the gas-phase dissociative ionization e⁻ + HfCl3(Me-amd) → HfCl3 + Me-amd⁺ (rearranged) + 2 e⁻, Me-amd: N,N'-dimethylacetamidinato by r2SCAN-D4//ωB97X-D3(BJ) (remark: not checked against measurements) => thermochemical threshold energy at 0 K 13.20 eV
dissociative electron ionisation of an isolated Fe(C₄H₆)(CO)₂ molecule into Fe(C₄H₆)(CO)⁺, neutral CO and 2 outgoing electrons, ligand: butadiene by B2GP-PLYP-D3(BJ)//ωB97X-D3(BJ) (remark: not checked against measurements; a ground state's spin is unsure; spin-contaminated) => thermochemical threshold energy at 0 K 7.69 eV